Simulation summary

DFT-LDA predicts that a neutral Si-on-Ge antisite in SnGeSi6 (P-42m) (32-atom cell, from the pure elements) (remark: doubtful: it includes the strain energy of another functional's geometry) has a formation energy of 0.0 eV. PET-OMat-S (machine-learned potential) predicts that a neutral selenium-on-tellurium antisite in ordered CdSe0.5Te0.5 (R3m) (-1.2% biaxial strain in the (0001) plane (cubic {111}), 28-atom supercell, referenced to the pure elements) has a formation energy of -0.4 eV. GGA-PBEsol gives a neutral interstitial lithium atom in PbSiC2 (R3m) (-1% biaxial strain in the (0001) plane of the ordered structure, 28-atom supercell, referenced to the pure elements) (remark: doubtful: it includes the strain energy of another functional's geometry) a formation energy of 0.5 eV. GGA-PBEsol predicts that a neutral niobium vacancy (site 1 of 4) in ordered Ta0.125Nb0.875N (Fmm2) (32-atom cell, chemical potentials of the pure elements) has a formation energy of 3.9 eV. PET-OMat-S+D3(BJ) (machine-learned potential) predicts that a neutral tellurium-on-sulfur antisite in Cd3SSeTe (P3m1) (-1.5% biaxial strain in the (0001) plane of the ordered structure, 24-atom supercell, referenced to the pure elements) has a formation energy of 0.7 eV. PBEsol+D3(BJ) predicts that a neutral Hg vacancy in Ba2CuHgS4 (P4/mmm) (32-atom cell, from the pure elements) (remark: doubtful: it includes the strain energy of another functional's geometry) has a formation energy of 1.5 eV. PBE+D3 predicts that a neutral aluminum vacancy (site 1 of 4) in Al4N2SbP (Pm) (32-atom cell, chemical potentials of the pure elements) (remark: doubtful: it includes the strain energy of another functional's geometry) has a formation energy of 0.9 eV. RPBE gives the neutral mercury self-interstitial in Hg3Zn3Se3Te2S (P31m) (36-atom cell, chemical potentials of the pure elements) (remark: doubtful: it includes the strain energy of another functional's geometry) a formation energy of 2.5 eV. GGA-PBE predicts that a neutral antimony vacancy in zinc-blende gallium antimonide (F-43m) (Ga-rich case, periodic cell with 32 atoms) (remark: doubtful) has a formation energy of 2.5 eV. DFT-LDA predicts that a neutral lanthanum vacancy in LaNi2Ge2 (I4/mmm) (25-atom cell, chemical potentials of the pure elements) (remark: doubtful: it includes the strain energy of another functional's geometry) has a formation energy of 4.7 eV. GGA-PBEsol gives a neutral vanadium-on-sodium antisite (site 1 of 2) in sodium orthovanadate (I-42m) ((001) biaxial strain ε = +2.4%, 32-atom cell, relative to the pure elements) a formation energy of 2.5 eV. SCAN predicts that the neutral magnesium self-interstitial in BaSrMgTeO6 (F-43m) (40-atom cell, chemical potentials of the pure elements) (remark: doubtful: it includes the strain energy of another functional's geometry) has a formation energy of 3.5 eV. GGA-PBEsol gives a neutral Hf-on-Ti antisite in HfTiMo2Si4 (Pm) (32-atom cell, from the pure elements) (remark: doubtful: the cells may differ in a second way, such as a distortion that only some of them made, so their differences needn't come from the stated change) a formation energy of 0.1 eV. r2SCAN meta-GGA gives the neutral nitrogen self-interstitial in ordered Ta0.5Nb0.5N (Pmma) (32-atom cell, chemical potentials of the pure elements) (remark: doubtful: it includes the strain energy of another functional's geometry) a formation energy of 4.1 eV. PET-OMat-S (machine-learned potential) gives a neutral tellurium vacancy (next to 1 Au and 3 Ga) in AuGaTe2 (P3m1) (36-atom cell, chemical potentials of the pure elements) a formation energy of 1.3 eV. DFT-LDA predicts that a neutral fluorine vacancy in lithium fluoride (Fm-3m) (Li-rich case, periodic cell with 54 atoms) (remark: doubtful: it includes the strain energy of another functional's geometry) has a formation energy of 1.2 eV. SevenNet-l3i5 (machine-learned potential) gives a neutral yttrium vacancy in yttrium niobate (P2/c) (24-atom cell, chemical potentials of the pure elements) a formation energy of 12.8 eV. WC predicts that a neutral chlorine vacancy in a sheet of cadmium chloride (Cd-rich case, periodic cell with 36 atoms) (remark: doubtful: a missing or small moment may come from starting with too little spin, or none) has a formation energy of 1.9 eV. LAK gives a neutral tin vacancy (next to 1 Ge and 3 Si) in ordered Sn0.5Ge0.25Si0.25 (P3m1) (32-atom cell, chemical potentials of the pure elements) (remark: doubtful: it includes the strain energy of another functional's geometry) a formation energy of 2.8 eV. PBE+D3(BJ) gives a neutral O vacancy (site 2 of 2) in PbSnO3 (Cmcm) (30-atom cell, from the pure elements) a formation energy of 3.7 eV. GGA-PBE predicts that a neutral oxygen vacancy (site 1 of 4) in CaGa4O7 (C2/c) (24-atom cell, chemical potentials of the pure elements) has a formation energy of 3.8 eV. GGA-PBE gives a neutral magnesium-on-manganese antisite in Li2MgMn3O8 (R-3m) (56-atom cell, chemical potentials of the pure elements) a formation energy of 1.0 eV. r2SCAN+rVV10 predicts that a neutral tungsten vacancy (next to 6 S) in WSTe (P-6m2) (36-atom cell, chemical potentials of the pure elements) has a formation energy of 5.1 eV. PET-MAD-S 1.6 (machine-learned potential) gives a neutral aluminum vacancy (4-fold site) in RuCuAl4 (R-3m) (24-atom cell, chemical potentials of the pure elements) a formation energy of 2.5 eV.